Calculated properties

Task: estimate the result of a mean-field microkinetic model on r2SCAN+rVV10//rev-vdW-DF2 (worse than guessing on published processes) for thermal ALD of Ru on Ru(10-11) from Ru(EtCp)2, then HCOOH (doses: 10 Pa for 2 s then 100 Pa for 10 s, with 5 s purges) (remark: this model missed its lab check; the model has no sink for the precursor's carbon, so any that stays limits growth; self-limited growth, with solid C favoured).
Answer: net Ru atom uptake per ALD cycle at 400 °C 0.73 atoms/nm²